At the HISS level, a single N-for-O substitution in amorphous-phase InGaZnO4 (on O site, pre-defect bond distances 1.97 Å to Zn and 2.06/2.20/2.21 Å to In) (remark: a learned potential made the glass; not checked against measurements, and a related check on crystals missed; one site in one model) shows an O vacancy filling energy relative to ½N2 (q = 0 empty, q = -1 filled, EF at the CBM, negative if exothermic) of -0.02 eV and an O vacancy filling energy relative to ½N2 (q = +2 empty, q = -1 filled, EF at the CBM, negative if exothermic) of -1.60 eV.